Simulation summary

Calculations on rhombohedral BiAlO3 [R3c] with HSE06 yield a calculated largest eigenvalue gap in the neighborhood of the Fermi level of 4.014 eV and a calculated E<sub>LUMO</sub> − E<sub>HOMO</sub> of 4.014 eV. Calculations on monoclinic Ag2 S5 Sb2 Se1 [Cm] with PET-OMat-S (machine-learned potential) yield a ΔE<sub>f</sub> of -0.1 eV per atom. With PBEsol, we obtain for a neutral vacant Ti site (6-fold site) in rhombohedral Bi1 C3 Ti4 [R-3m] (32-atom supercell, referenced to the pure elements) a defect formation enthalpy ΔH<sub>f</sub> of 7.2 eV. With BEEF-vdW, we obtain for the (001) surface of monoclinic Al1 Ga2 O6 Sc1 [C2/c] (10.3 Å thick layer) an ionization potential (IP) of 6.8 eV. With PBEsol, we obtain for the (001) surface of monoclinic O4 Ru1 Zn1 [P2/c] (5.0 Å thick layer) a DOS near E<sub>F</sub> (about ±0.2 eV) of 0.672 states/eV per atom. Calculations on hexagonal Ga9 Ni2 Sr1 [P6/mmm] with PBEsol yield a DOS near E<sub>F</sub> (about ±0.4 eV) of 0.338 states/eV per atom. Calculations on a neutral vacant Ru site (4-fold site) in hexagonal Ca1 P4 Ru6 [P-6m2] (33-atom supercell, referenced to the pure elements) with HSE06 (remark: doubtful: it includes the strain energy of another functional's geometry) yield a defect formation enthalpy ΔH<sub>f</sub> of 1.3 eV. With HSE06, we obtain for the (110) surface of tetragonal Co5 Mn3 Ni2 [P4/mmm] (5.2 Å thick layer) (remark: not the ground state) a net spin moment of 2.3 μ_B/atom. With PET-MAD-S 1.6+D3(BJ) (machine-learned potential), we obtain for triclinic Cu4 Hg2 S3 Si2 Te5 [P1] a G<sub>Hill</sub> of 19.77 GPa, a VRH Young's modulus of 52.90 GPa, a maximum zone-centre phonon frequency ω<sub>max</sub> of the modelled cell of 476.3 cm^-1, a formation energy referenced to the Pmn21 phases of Cu<sub>2</sub>HgSiS<sub>4</sub> and Cu<sub>2</sub>HgSiTe<sub>4</sub> of 33.02 meV/atom, a Poisson's ratio (Hill) of 0.338 and a polycrystalline longitudinal elastic wave velocity v<sub>l</sub> of 3.615 km/s. With r2SCAN, we obtain for the (100) surface of tetragonal Fe4 Ge2 Hf1 [P4<sub>2</sub>/mnm] (3.5 Å thick layer) a workfunction of 4.3 eV. Calculations on Ba8S7O [P-3m1] with SevenNet-l3i5 (machine-learned potential) yield an atomic volume of 32 Å³ per atom. With r2SCAN, we obtain for the (010) surface of orthorhombic Ag2 Br1 Cl1 [Fmm2] (5.9 Å thick layer) an ionization potential (IP) of 6.2 eV. With r²SCAN+D3(BJ), we obtain for Si substituting for Ga (next to 1 In and 3 Se) in In2GaTeSe2 [P3m1] (16.7% Si) (remark: doubtful: the moment doesn't fit the electron count, so bands are partly filled on this k-mesh) a total magnetic moment per cell of 0.500 μ_B and a max. atomic spin moment m<sub>s</sub> of 0.059 μ_B. With PBEsol, we obtain for a Ni atom occupying a vanadium lattice site (site 1 of 4) in rhombohedral N4 Ti1 V2 Zr1 [R3m] (8.33% Ni doping) (remark: doubtful: the cells may differ in a second way, such as a distortion that only some of them made, so their differences needn't come from the stated change) a DOS near E<sub>F</sub> (about ±0.4 eV) of 0.545 states/eV per atom. With r2SCAN, we obtain for hexagonal Ba3 Ca2 O6 Sr1 [P-62m] an electron effective mass m* of 0.66 m₀. Calculations on hexagonal Cd1 S24 Ta11 [P-62m] with r²SCAN+D3(BJ) yield an a-axis length of 5.846 Å and a c of 23.82 Å. Calculations on trigonal Au1 In2 Ni1 Pd1 [P3m1] with PBEsol (remark: without LO-TO splitting) yield a highest Γ-point phonon frequency of 234 cm^-1. With optB86b-vdW, we obtain for a neutral Ni-on-Cu antisite defect in tetragonal Cu1 Ni2 Ti1 [P4/mmm] (32-atom supercell) a DOS near E<sub>F</sub> (about ±0.4 eV) of 0.532 states/eV per atom. With r²SCAN+SOC, we obtain for Ga substituting for Si (site 4 of 4) in WSi4C5 [R3m] (1 in 16) (remark: doubtful: it includes the strain energy of another functional's geometry) a substitution energy of 1.7 eV. With HSE06, we obtain for a (110) film of Ta4Rh (about 10 Å thick ({310} on the underlying cubic axes), with V for the outermost Ta) a DOS near E<sub>F</sub> (about ±0.2 eV) of 0.538 states/eV per atom, a spin polarisation in the vicinity of the Fermi level of -12.12 % and a max. atomic spin moment m<sub>s</sub> of 2.485 μ_B. With MS0, we obtain for Sc4Cu4Hf4AsS15 [Pm] a calculated E<sub>LUMO</sub> − E<sub>HOMO</sub> of 0.000 eV. With PBEsol, we obtain for orthorhombic Au8 Cd1 In1 Sb6 [Immm] a DOS near E<sub>F</sub> (about ±0.4 eV) of 0.436 states/eV per atom and a formation energy referenced to the Cmmm phases of Au<sub>4</sub>InSb<sub>3</sub> and Au<sub>4</sub>CdSb<sub>3</sub> of -1.110 meV/atom. With r²SCAN+rVV10, we obtain for a neutral vacant Sb site (site 1 of 2) in trigonal Al5 As4 Ga1 Sb2 [P3m1] (48-atom supercell, referenced to the pure elements) (remark: doubtful) a defect formation enthalpy ΔH<sub>f</sub> of 3.2 eV. With HSE03, we obtain for hexagonal Ge1 Y1 Zn1 [P6<sub>3</sub>/mmc] a DOS near E<sub>F</sub> (about ±0.4 eV) of 0.191 states/eV per atom. With HSE06, we obtain for the (010) surface of orthorhombic Al2 Fe3 [Fdd2] (9.2 Å thick layer) a calculated E<sub>g</sub> of 0.0 eV. Calculations on tetragonal Fe1 Hf4 Zn3 [P4/mmm] with PBEsol+DMFT yield a long-time d-shell moment in the paramagnet (maximum over sites) of 0.536 μ_B and a max. instantaneous d moment of 1.746 μ_B. Calculations on orthorhombic Al1 In1 N6 Sc4 [Pmm2] with r2SCAN yield an a-axis length of 3.153 Å, a lattice parameter b of 4.492 Å and a c of 9.421 Å. With PBEsol, we obtain for the (101) surface of Mg2Zr2Zn [I4/mmm] (9.3 Å film) a workfunction of 3.5 eV. With r2SCAN, we obtain for a Nb atom occupying a Hf lattice site in trigonal Hf1 Mo1 N4 Zr2 [P3m1] (substituted fraction x = 1/4) a DOS near E<sub>F</sub> (about ±0.4 eV) of 0.460 states/eV per atom. Calculations on monoclinic Al1 Na1 S3 Se1 Zn2 [Cm] with HSE06 (remark: doubtful) yield a hole effective mass (harmonic mean over directions) of 1.037 m₀. With r²SCAN+rVV10, we obtain for hexagonal C2 Mo1 Nb1 [P-62m] an atomic volume of 11 Å³ per atom. Calculations on monoclinic Al1 As4 Ga1 In1 Sc1 [Pm] with r2SCAN yield a calculated E<sub>g</sub> of 1.0 eV.